tetragonal Pb₂TiO₄ (space group P4₂/mbc, #135)
functional: HSE
total magnetic moment per atom: 0.00 Bohr magnetons per atom

monoclinic CsHgSbTe₃ (space group Cc, #9)
functional: r²SCAN
total magnetic moment per atom: 0.00 Bohr magnetons per atom

defect chalcopyrite HgGa2Se4 (space group I-4)
functional: r²SCAN+rVV10
total magnetic moment per atom: 0.00 Bohr magnetons per atom

Na2InRhS4 (space group R-3m)
functional: r²SCANh
total magnetic moment per atom: 0.00 Bohr magnetons per atom

orthorhombic Ca₃P₂F₄ (space group Pmm2, #25)
functional: r²SCAN
total magnetic moment per atom: 0.00 Bohr magnetons per atom

monoclinic SrRh₂O₄ (space group P2₁/m, #11)
functional: r²SCAN
total magnetic moment per atom: 0.00 Bohr magnetons per atom

triclinic ordered Hf₀.₅Zr₀.₅O₂ (space group P1̄, #2)
functional: r²SCAN
total magnetic moment per atom: 0.00 Bohr magnetons per atom

triclinic Rb₄Ge₂Sb₂OS₇Br₂ (space group P1, #1)
functional: vdW-DF-cx
total magnetic moment per atom: 0.00 Bohr magnetons per atom